Computed values

[DFT (PBEsol)] (101)-oriented CrPt surface [No. 123], film thickness 6.5 Å (remark: not the ground state; doubtful): work function = 5.10 eV
[DFT (PBEsol)] SrRh2Zn, (11-20) thin film, thickness t ≈ 11 Å (ordered-cell indices), Co substitution at the outermost Rh sites: work function = 3.67 eV
[HSEsol] (10-10)-oriented La3RuIn surface [No. 194], film thickness 13.0 Å: work function = 2.96 eV
[hybrid DFT (HSE06)] (010)-oriented Hf2Nb2CN2 surface [No. 44], film thickness 11.2 Å: work function = 3.17 eV
[DFT (r2SCAN)] Sc6GeSe2S3 [C2/m], (010) surface, 11.2 Å film: work function = 3.02 eV
[HSE12] (10-10)-oriented Nb5Mo4 surface [No. 164], film thickness 7.8 Å: work function = 3.75 eV
[DFT (r2SCAN)] (110)-oriented WFe2Al surface [No. 123], film thickness 12.1 Å: work function = 4.78 eV
[DFT (PBEsol)] (100)-oriented CaGa4 surface [No. 139], film thickness 10.8 Å: work function = 3.97 eV
[DFT (PBEsol)] (11-20)-oriented TiNb3CN3 surface [No. 160], film thickness 6.2 Å: work function = 3.66 eV
[DFT-LDA] (001)-oriented MgAgBi surface [No. 129], film thickness 20.6 Å (remark: doubtful): work function = 3.68 eV
[optB88-vdW] SrIr4Ga2Ge4, (001) thin film, film thickness ~9 Å, plane indexed on the ordered lattice: work function = 4.99 eV
[DFT-LDA] (100)-oriented Ti5AlPb2 surface [No. 140], film thickness 10.6 Å: work function = 4.41 eV